{"compound": "hydroxylated monoclinic HfO2(-111) slab carrying 2.3 bridging and 2.3 terminal OH groups per square nanometer", "system": "band of the twist of CH2 bonded to C and Si (mixed with the rock of CH3 bonded to C; the higher in wavenumber of 2 such; one mode per cell) at the reacting site after the step O-H* + Si(nPr)Cl3 → O-Si(nPr)Cl2* + HCl, 1.3 nm² cell", "method": "rev-vdW-DF2", "remark": "not checked against measurements; the product may have lower forms", "IR intensity per cell with the field normal to the surface [km/mol]": 0.0}
{"compound": "Al(CH3)2–H bond-breaking step AlH(CH3)2* → Al(CH3)2* + H* on Al-terminated RuAl(100) with 6.5 CH3 nm⁻² preadsorbed", "system": "1.07 nm² cell", "method": "r²SCAN+rVV10//rev-vdW-DF2", "remark": "this method puts whole depositions too far uphill; the layer rearranges into a higher form than its reference, and a lower one may exist; an adsorbed state may be short-lived", "ΔEr (each adsorbed species calculated separately) [eV]": 0.51}